First-principles data

r²SCAN gives rhombohedral TaSiC$_{2}$ in R3m, no. 160 a density of states within about 0.4 eV of the Fermi level of 0.316 states/eV per atom.
HSE06@PBE predicts that the (100) facet of orthorhombic CdHgZnTe$_{3}$ in Imm2, no. 44 (6.7 Å slab) has an electron affinity of 3.58 eV.